{"formula": "low quartz (silica)", "case": "Sn_Si-Cu_i pair, charge 0, spin 1/2, about C1 symmetry, nucleus: Cu with 3 O at 1.97 to 2.05 Å, part of the defect, 3.0 Å from the atom with the most spin", "xc": "r2SCAN on HSE06 geometries", "remark": "not checked against measurements; this charge is never the stable one", "e²Qq/h for ⁶³Cu [MHz]": -59.1}
{"formula": "aminated monoclinic HfO2(001), with 3.8 bridging NH2 and 3.8 bridging OH per nm²", "case": "O atom (bonded to H and C; donating an H bond to O) of intact adsorbed hexafluoroacetylacetone (enol), coverage 0.95 per nm²", "xc": "HSE06 ΔSCF on r2SCAN+rVV10 geometries", "remark": "not checked against measurements; the surface is metastable, as it has a lower form; at best metastable, as a reacted form is lower; a bond of the surface opens", "ΔEB(O 1s) relative to O bonded to H and C in the free Hhfac molecule [eV]": -2.98}
{"formula": "interstitial K in amorphous TaB2", "case": "initial guess: largest voids, structure relaxed, mean across sites", "xc": "DFT-r2SCAN", "remark": "a learned potential made the glass", "Bader effective charge of K at the easiest hop's saddle, positive for electron loss [e]": 0.52, "QTAIM atomic volume of K at the saddle point of the hop with the smallest migration barrier [Å^3]": 12.7, "magnetic moment of K at the saddle point of the lowest-barrier hop [μ_B]": 0, "nearest-neighbor distance of K at the saddle point of the lowest-barrier hop [Å]": 2.40}
{"formula": "C diffusion along the (10-13)[1-210] symmetric tilt grain boundary in hcp Ru", "xc": "DFT-r2SCAN", "remark": "this method missed its lab check", "excess energy of C on a substitutional site over the most favorable C configuration there [eV]": 2.66, "energy of interstitial C above the most favourable C configuration there [eV]": 0.00}